| Formula | Symmetry | Case | Theory | Result |
|---|---|---|---|---|
| Cr8F48LaTi7 | R-3 | - | r²SCAN+U | bulk modulus B_0 31 GPa |
| GaIr2O6 | P321 | (11-20) slab | r²SCAN | specific surface energy 2.02 J/m² |
| Tl2ErCl5 | Pnma | (102) surface | r²SCAN+rVV10 | specific surface energy 0.29 J/m² |
| InN2Ti3 | P6_3/mmc | - | r²SCAN | crystal density 6.26 g/cm³; ΔE vs. competing phases 19 meV per atom; cohesive energy E_c 5.78 eV atom⁻¹; N(E_F) 0.54 per eV per atom |